DFT results

formula	space group	theory	remark	ω$_{max}$(Γ) [cm^-1]
RuIrGe	P63/mmc	PET-MAD-S 1.6 (machine-learned potential)	without LO-TO splitting	266
In$_{3}$Ga$_{2}$SbN$_{6}$	P3m1	GFN1-xTB (tight binding)	without LO-TO splitting	514